compound	space group	case	method	result
Cu3Al5	C2/m	(100) surface, 13.9 Å film	DFT-r2SCAN	average nearest-neighbor distance ⟨d_NN⟩ 2.544 angstrom; slab thickness between the outermost nuclei 13.17 angstrom; minimum nearest-neighbour distance 2.496 angstrom
Al2Ir	Cmcm, no. 63	(001)-oriented surface, 23.1 Å film	DFT-r2SCAN	average nearest-neighbor distance ⟨d_NN⟩ 2.485 angstrom; slab thickness between the outermost nuclei 20.92 angstrom; minimum nearest-neighbour distance 2.385 angstrom
ZnPt2Rh	I4/mmm, no. 139	(100)-oriented surface, 7.7 Å film	DFT-r2SCAN	average nearest-neighbor distance ⟨d_NN⟩ 2.671 angstrom; slab thickness between the outermost nuclei 5.790 angstrom; minimum nearest-neighbour distance 2.649 angstrom
TiNaCs2Br6	Fm-3m, no. 225	(110)-oriented surface, 11.5 Å film	DFT-r2SCAN	average nearest-neighbor distance ⟨d_NN⟩ 2.842 angstrom; slab thickness between the outermost nuclei 11.40 angstrom; minimum nearest-neighbour distance 2.493 angstrom
PbCO2Cl	C2/m, no. 12	(110)-oriented surface, 8.3 Å film	DFT-HSE06	average nearest-neighbor distance ⟨d_NN⟩ 1.768 angstrom; slab thickness between the outermost nuclei 6.852 angstrom; minimum nearest-neighbour distance 1.242 angstrom
Zn2YBaGe2	P-3m1, no. 164	(11-20)-oriented surface, 4.2 Å film	DFT-r2SCAN	average nearest-neighbor distance ⟨d_NN⟩ 2.689 angstrom; slab thickness between the outermost nuclei 2.356 angstrom; minimum nearest-neighbour distance 2.427 angstrom
TiCsO6I	P312, no. 149	(11-20)-oriented surface, 5.2 Å film	DFT-HSE06	average nearest-neighbor distance ⟨d_NN⟩ 1.900 angstrom; slab thickness between the outermost nuclei 4.516 angstrom; minimum nearest-neighbour distance 1.628 angstrom
WMoVSe6	Cm	sheet, 2 layers	r2SCAN+D3(BJ)	average nearest-neighbor distance ⟨d_NN⟩ 2.500 angstrom; distance between the outermost atomic planes 9.837 angstrom; average spacing between neighboring layers 6.450 angstrom